First-principles data

With HSE06 hybrid DFT, we obtain for hydrogen interstitial near the interface of nitrided SiO2 on polar 4H-SiC surfaces (1.0 Å into the 4H-SiC from interface 1, the Si face, (0001), of 4H-SiC against nitrided SiO2, bonded to 1 C + 1 Si at charge +1, bonded to 2 Si at charge -1) (remark: one site in one model; its depth differs with its charge; this method missed its lab check) a transition level above valence band of 4H-SiC (+1/-1) of 1.96 eV, a transition level below conduction band of 4H-SiC (+1/-1) of 1.17 eV, a transition level above valence band of amorphous SiO2 (+1/-1) of 4.51 eV and a transition level below conduction band of amorphous SiO2 (+1/-1) of 2.96 eV.